First-principles data

Li3LaCSe(11-20) surface (#156), 8.1 Å film
functional: HSE06@PBE
electron affinity (EA): 1.84 eV

In2AlP3(010) surface (#44), 18.2 Å film
functional: HSE06@PBE
electron affinity (EA): 3.83 eV

aluminum niobate(010) surface (#60), 16.9 Å film
functional: r2SCAN+D3(BJ)
electron affinity (EA): 3.98 eV

Si2CGe(11-20) surface (#156), 6.9 Å film
functional: r2SCAN
electron affinity (EA): 4.46 eV

InGa2PAs2(11-20) surface (#156), 6.1 Å film
functional: r2SCAN
electron affinity (EA): 4.73 eV

GaAlB2N4(11-20) surface (#156), 5.8 Å film
functional: HSE06@PBE
electron affinity (EA): 2.72 eV

PbCdTe2(10-10) surface (#166), 5.2 Å film
functional: PBEsol
electron affinity (EA): 4.00 eV

Sr2H3I(11-20) surface (#164), 6.4 Å film
functional: r2SCAN
electron affinity (EA): 0.91 eV

zinc-blende BP (F-43m), (110) surface, 12.8 Å film
functional: PBEsol
electron affinity (EA): 5.20 eV

CdSnAs2 (R-3m), (11-20) surface, 4.0 Å film
functional: rSCAN
electron affinity (EA): 3.99 eV
measured: CdSnAs2 (I-42d): electron affinity 4.9 eV

BN (F-43m), (110) surface, 3.8 Å film
functional: r2SCAN+rVV10
electron affinity (EA): 5.43 eV
measured: BN (cubic, F-43m): electron affinity -0.3 eV

aluminum monoxycarbide(11-20) surface (#187), 5.2 Å film
functional: PBEsol
electron affinity (EA): 3.19 eV

GeSi2N4(010) surface (#11), 6.0 Å film
functional: LDA
electron affinity (EA): 4.69 eV

InScAl2O6(010) surface (#14), 7.7 Å film
functional: r2SCAN+rVV10
electron affinity (EA): 3.85 eV

W3Se4S2, freestanding sheet
functional: rev-vdW-DF2
electron affinity (EA): 3.80 eV

BaCd2P2 (P-3m1), (11-20) surface, 4.5 Å film
functional: PBE
electron affinity (EA): 2.92 eV